| Compound | Space group | Case | Functional | Remark | Result |
|---|---|---|---|---|---|
| Ru | P63/mmc | Al-Ti pair (Al on Ru's site and Ti on Ru's site), 96-site supercell, 2.77 Å apart, on lattice sites 2.65 Å apart, sharing 4 host neighbours | RPBE on rescaled r2SCAN geometries | the same calculation in r2SCAN missed its lab check on indium's pairs in Cu and Ag; may not be converged with the k-mesh | binding energy E_b (positive values indicate an attractive interaction) -0.033 eV |
| RuAl | Pm3̄m | interstitial N paired with Ti substituting for Al, CsCl structure type, 108-site supercell model, r = 4.51 Å, 1 common host neighbor, N next to 2 Al and 4 Ru | PBEsol on rescaled r2SCAN geometries | not checked against measurements | binding energy E_b (positive values indicate an attractive interaction) -0.001 eV |
| Mo | Im3̄m | interstitial O paired with W substituting for Mo, 108-site supercell, pair separation 2.05 Å, 2 common host neighbors, O coordinated by 3 Mo | RPBE on rescaled r2SCAN geometries | not checked against measurements | binding energy E_b (positive values indicate an attractive interaction) -0.102 eV |
| free-standing 1H-WS₂ monolayer with one top-face S monovacancy and a single F atom on the sheet | - | - | RPBE-D3(0) on r2SCAN+rVV10 geometries | barely checked against measurements | adsorption energy E_ads at the most favourable site (referenced to the free atom, positive means bound) 3.71 eV; adsorption energy referenced to ½ F₂, at the deepest site -2.74 eV; deepest-site energy referenced to an adatom on the defect-free sheet -2.31 eV |